DFT results

At the HSE06 level, extra Si atom at an interstitial site near the SiO2/Si3N4 interface (6.6 Å into the amorphous Si3N4 from interface 2, bonded to 4 N at charge +4, bonded to 1 H + 2 N + 1 Si at charge -2) (remark: one site in one model; a metastable level; its rebonding leaves an atom further out short of a bond; the defect moves or rebonds away from this site; not converged with the cell's size; this method missed its lab check) shows an E(+2/+1) − EV, with EV of amorphous Si3N4 of 2.13 eV, a thermodynamic transition level (+2/+1), energy below the conduction band minimum of amorphous Si3N4 of 2.31 eV, an E(+2/+1) − EV, with EV of amorphous SiO2 of 4.47 eV, a thermodynamic transition level (+2/+1), energy below the conduction band minimum of amorphous SiO2 of 3.00 eV, an E(+1/0) − EV, with EV of amorphous Si3N4 of 1.71 eV and a thermodynamic transition level (+1/0), energy below the conduction band minimum of amorphous Si3N4 of 2.73 eV.